First-principles data

PET-OMat-S (machine-learned potential) predicts that Y<sub>2</sub>Al<sub>3</sub> in No. 63 has an average volume per atom of 22.5 Å3/atom.

MS-PBEl predicts that SrCd<sub>3</sub>Au<sub>4</sub> in No. 156 has an average volume per atom of 23.0 Å3/atom.